First-principles data

K8PuO6 in R-3 was studied in r²SCAN+rVV10 (remark: metallic, and in good metals electrons carry most of the heat), where its K/G equals 3.13, its speed of sound (longitudinal) equals 3.01 km s⁻¹, its shear wave velocity equals 1.42 km s⁻¹, its Debye-averaged speed of sound equals 1.60 km s⁻¹, its T_Debye equals 164 K and its minimum phonon thermal conductivity equals 0.39 W m-1 K-1.

Ir3Ge7 in Im-3m was studied in r²SCAN (remark: metallic, and in good metals electrons carry most of the heat), where its K/G equals 1.62, its speed of sound (longitudinal) equals 5.22 km s⁻¹, its shear wave velocity equals 3.04 km s⁻¹, its Debye-averaged speed of sound equals 3.37 km s⁻¹, its T_Debye equals 394 K and its minimum phonon thermal conductivity equals 0.97 W m-1 K-1.

Within r²SCAN, Ca3Pd2Au in Cmmm (remark: metallic, and in good metals electrons carry most of the heat) is found to have a K/G of 2.21, a speed of sound (longitudinal) of 3.80 km s⁻¹, a shear wave velocity of 2.02 km s⁻¹, a Debye-averaged speed of sound of 2.26 km s⁻¹, a T_Debye of 239 K and a minimum phonon thermal conductivity of 0.55 W m-1 K-1.

Ba₂Mg₆Al₃ in P6̄2m was studied in r²SCAN (remark: metallic, and in good metals electrons carry most of the heat), where its K/G equals 1.97, its speed of sound (longitudinal) equals 4.56 km s⁻¹, its shear wave velocity equals 2.51 km s⁻¹, its Debye-averaged speed of sound equals 2.79 km s⁻¹, its T_Debye equals 271 K and its minimum phonon thermal conductivity equals 0.56 W m-1 K-1.

LaFeCuAl₅ in Imm2 was studied in r²SCAN (remark: metallic, and in good metals electrons carry most of the heat), where its K/G equals 1.40, its speed of sound (longitudinal) equals 6.19 km s⁻¹, its shear wave velocity equals 3.74 km s⁻¹, its Debye-averaged speed of sound equals 4.13 km s⁻¹, its T_Debye equals 474 K and its minimum phonon thermal conductivity equals 1.1 W m-1 K-1.

Within r²SCAN, Zn₃(AsO₄)₂ in P2₁/c is found to have a K/G of 2.87, a speed of sound (longitudinal) of 5.52 km s⁻¹, a shear wave velocity of 2.69 km s⁻¹, a Debye-averaged speed of sound of 3.03 km s⁻¹, a T_Debye of 391 K and a minimum phonon thermal conductivity of 1.1 W m-1 K-1.

Within r²SCAN, Hf₄PtCu in Cmmm (remark: metallic, and in good metals electrons carry most of the heat) is found to have a K/G of 2.52, a speed of sound (longitudinal) of 3.96 km s⁻¹, a shear wave velocity of 2.02 km s⁻¹, a Debye-averaged speed of sound of 2.26 km s⁻¹, a T_Debye of 252 K and a minimum phonon thermal conductivity of 0.62 W m-1 K-1.

Within r²SCAN, SrPd₂O₄ in I4₁/a (remark: metallic, and in good metals electrons carry most of the heat) is found to have a K/G of 2.69, a speed of sound (longitudinal) of 4.98 km s⁻¹, a shear wave velocity of 2.48 km s⁻¹, a Debye-averaged speed of sound of 2.78 km s⁻¹, a T_Debye of 350 K and a minimum phonon thermal conductivity of 0.99 W m-1 K-1.

Co3Te4 in C2/m was studied in r²SCAN (remark: metallic, and in good metals electrons carry most of the heat), where its K/G equals 1.55, its speed of sound (longitudinal) equals 3.95 km s⁻¹, its shear wave velocity equals 2.33 km s⁻¹, its Debye-averaged speed of sound equals 2.58 km s⁻¹, its T_Debye equals 281 K and its minimum phonon thermal conductivity equals 0.64 W m-1 K-1.

TaNb2 in I4/mmm was studied in r²SCAN (remark: metallic, and in good metals electrons carry most of the heat), where its K/G equals 4.55, its speed of sound (longitudinal) equals 4.61 km s⁻¹, its shear wave velocity equals 1.90 km s⁻¹, its Debye-averaged speed of sound equals 2.15 km s⁻¹, its T_Debye equals 244 K and its minimum phonon thermal conductivity equals 0.68 W m-1 K-1.

Within r²SCAN+U, Fe₁₁O₁₂ in P1̄ is found to have a K/G of 2.53, a speed of sound (longitudinal) of 6.82 km s⁻¹, a shear wave velocity of 3.47 km s⁻¹, a Debye-averaged speed of sound of 3.89 km s⁻¹, a T_Debye of 531 K and a minimum phonon thermal conductivity of 1.6 W m-1 K-1.

Mn₃Sc₃S₈ in C2/m was studied in r²SCAN, where its K/G equals 2.66, its speed of sound (longitudinal) equals 5.95 km s⁻¹, its shear wave velocity equals 2.98 km s⁻¹, its Debye-averaged speed of sound equals 3.34 km s⁻¹, its T_Debye equals 362 K and its minimum phonon thermal conductivity equals 0.88 W m-1 K-1.

Cu5Au2Zn4 in C2/m was studied in r²SCAN (remark: metallic, and in good metals electrons carry most of the heat), where its K/G equals 3.93, its speed of sound (longitudinal) equals 4.13 km s⁻¹, its shear wave velocity equals 1.80 km s⁻¹, its Debye-averaged speed of sound equals 2.03 km s⁻¹, its T_Debye equals 255 K and its minimum phonon thermal conductivity equals 0.76 W m-1 K-1.

half-Heusler ErPtSb was studied in r²SCAN, where its K/G equals 2.02, its speed of sound (longitudinal) equals 4.03 km s⁻¹, its shear wave velocity equals 2.20 km s⁻¹, its Debye-averaged speed of sound equals 2.45 km s⁻¹, its T_Debye equals 256 K and its minimum phonon thermal conductivity equals 0.58 W m-1 K-1.

Within r²SCAN, LiBa₄Sb₃O₁₂ in Im3̄m is found to have a K/G of 1.49, a speed of sound (longitudinal) of 5.83 km s⁻¹, a shear wave velocity of 3.47 km s⁻¹, a Debye-averaged speed of sound of 3.84 km s⁻¹, a T_Debye of 474 K and a minimum phonon thermal conductivity of 1.2 W m-1 K-1.

Within r²SCAN, Sc₄Cu₃Ga in R3̄m (remark: metallic, and in good metals electrons carry most of the heat) is found to have a K/G of 2.15, a speed of sound (longitudinal) of 5.38 km s⁻¹, a shear wave velocity of 2.88 km s⁻¹, a Debye-averaged speed of sound of 3.22 km s⁻¹, a T_Debye of 370 K and a minimum phonon thermal conductivity of 0.92 W m-1 K-1.